{"compound": "Ba3Ca3BiSb2H3", "space_group": "R32", "method": "B1WC", "calculated band gap [eV]": 1.45}
{"compound": "MgLi2SnTe4", "space_group": "I-4", "method": "HSE06", "formation energy [eV/atom]": -0.79}
{"compound": "ScTiP2", "space_group": "I41/amd", "method": "r²SCAN", "volume [Å³/atom]": 17.0}
{"compound": "GeSn2", "space_group": "P3m1", "method": "PET-OMat-S (machine-learned potential)", "volume [Å³/atom]": 32.5}
{"compound": "HfAuCl6", "space_group": "P-1", "method": "MS0", "remark": "doubtful: it includes the strain energy of another functional's geometry", "formation energy [eV/atom]": -1.18}
{"compound": "Ba3Cl3P", "space_group": "Pm-3m", "method": "PET-OMat-S (machine-learned potential)", "volume [Å³/atom]": 38.1}
{"compound": "HgPb4S3Se2", "space_group": "R3m", "method": "HSE06", "formation energy [eV/atom]": -0.47}
{"compound": "C2SiTi", "space_group": "Pmc2_1", "method": "SevenNet-0 (machine-learned potential)", "remark": "doubtful: the cell is unstable against strain in DFT", "shear modulus (Hill average) [GPa]": 41.43, "Young's modulus (Hill average) [GPa]": 114.3, "Poisson's ratio (Hill average)": 0.379, "longitudinal speed of sound in a polycrystal [km/s]": 7.705, "transverse speed of sound in a polycrystal [km/s]": 3.398, "elastic Debye temperature [K]": 505.0}